DFT results

crystal & symmetry & functional & result \\
\hline
VTaMoRu & P4mm & SevenNet-l3i5 (machine-learned potential) & average volume per atom 15.4 Å^3/atom \\
HfSnZrSe5Te & Cm & vdW-DF-cx & formation energy from the elements -0.96 eV/atom \\
Rh$_2$CuAl & Fm$\bar{3}$m & DFT-LDA & mean density of states in a window of roughly ±0.2 eV centred on E$_F$ 0.990 states/eV per atom; average Fermi velocity 3.472 10⁵ m/s \\
MoCuAl$_4$ & P4/mmm & r2SCAN+SOC & average volume per atom 17.0 Å^3/atom \\